DFT results

TiO2(001) (anatase, hydroxylated, terminal OH at 4.7 nm⁻²), Xe atom (no bond to the surface) of reacted XeF2 (split into Xe (with no bond to the surface) and 2 × F (on Ti)), adsorption density 0.78 nm⁻² by r2SCAN on r2SCAN+rVV10 geometries (remark: the real surface's full reconstruction is left out; other products may be lower) -> Bader charge of Xe (ground state) 0.02 e, Bader charge of Xe (with the core hole, counting its charge) 0.98 e, adsorbate's gain of Bader electrons with the core hole (which overstates the charge transfer) 0.10